Calculated properties

Formula  Space group  Theory  Remark  Result
PdPtSe2  Pmna  r2SCAN+rVV10  -  shear modulus of elasticity 18 GPa; modulus of elasticity 51 GPa
BaLa₂Ti₂O₇  I4/mmm, #139  r2SCAN  the magnetic order is undecided  magnetic moment 0.00 μB/atom